Computed values

- Ba3LaO9Y3 (#146): AM05 (remark: doubtful: it includes the strain energy of another functional's geometry) energy of mixing from Ba3Y4O9 and Ba3La4O9 in the R3 structure 3.530 meV/atom